* A-type La2O3, Bi incorporated on the La sublattice (Bi_La), charge 0: DFT (r2SCAN) (remark: such values missed their lab check, which had only other elements) initial-state chemical shift of the La 3d binding energy with respect to the defect-free host, averaged over 3 atoms located 3.8 Å from the center of the defect 0.04 eV, lanthanum 3d initial-state core-level shift (CLS) in binding energy with respect to the pristine crystal, for the one atom with the lower value among 2 inequivalent types 3.9 Å from the center of the defect 0.02 eV, initial-state La 3d core-level binding energy shift relative to the pristine crystal, averaged over 3 atoms at 3.9 Å from the defect center (higher value of 2 inequivalent site types at that distance) 0.10 eV